1. BaSb2F8 in C2/m, (11-1) surface, ending in F over 2 F, from the bulk band edges: r2SCAN+rVV10 ionization potential 7.14 eV
2. (001) LiBiF4 surface in #88, 2 F termination above LiBi, from the bulk band edges: r²SCAN ionization potential 8.39 eV
3. (10-14) NaHoSe2 surface in #166, NaHoSe2 termination above NaHoSe2, from the bulk band edges: r2SCAN+rVV10 (remark: 4f levels left out) ionization potential 5.27 eV
4. Magnéli phase Ti6O11 in P-1, (010) surface, ending in O over TiO, from the bulk band edges: HSE ionization potential 4.43 eV
5. MnPtF6 in R-3, (10-11) surface, ending in half a plane of Mn over F, from the bulk band edges: HSE ionization potential 8.77 eV
6. (10-11) rhombohedral LaGaO3 surface in #167, half a layer of LaO termination above O, from the bulk band edges: HSE ionization potential 6.33 eV
7. (110) Ca4GeSe5 surface in #79, half a layer of GeSe termination above CaSe, from the bulk band edges: r2SCAN+rVV10 ionization potential 5.29 eV
8. (110) MgCdZn2O4 surface in #121, MgCdO2 termination above O, from the bulk band edges: HSE ionization potential 6.10 eV